We ran HSE12s on Nb substituting for Ta in TaAu4 (I4/mmm) (1 in 5) and found that its density of states within about 0.4 eV of the Fermi energy is 0.374 states/eV per atom.
We ran HSE06 on Li replacing Cu (14-fold site) in rhombohedral Cu17In2 (R-3m) (on 1 of 34 sublattice sites) and found that its density of states within about 0.4 eV of the Fermi energy is 0.258 states/eV per atom.
When monoclinic Hf6MoAl (C2/m) is calculated with r2SCAN+D3(BJ), the density of states within about 0.4 eV of the Fermi energy is 0.851 states/eV per atom.
When the (11-20) surface of W2C (P-31m) (5.2 Å film) is calculated with r2SCAN, the density of states within about 0.2 eV of the Fermi energy is 0.493 states/eV per atom.
When a neutral Sc vacancy (site 2 of 4) in Y2Sc4InN7 (Imm2) (28-atom cell) is calculated with r2SCAN, the mean outward relaxation of the nearest neighbours around the defect is 0.160 Å and the greatest distance moved by any host atom is 0.182 Å.
When a neutral Bi vacancy in rhombohedral RbInBiH (R3m) (32 atoms/cell) is calculated with r2SCAN, the mean outward relaxation of the nearest neighbours around the defect is -0.212 Å and the greatest distance moved by any host atom is 0.213 Å.
When the (001) surface of Ba5Sb4 (Cmce) (13.5 Å film) is calculated with PBEsol, the CBM depth below vacuum is 1.95 eV.
We ran r2SCAN+rVV10 on the neutral Cl self-interstitial in trigonal La2H2Cl3I (P3m1) (32 atoms/cell) and found that its total magnetic moment per cell is 1 μ_B and its maximum local spin moment is 0.413 μ_B.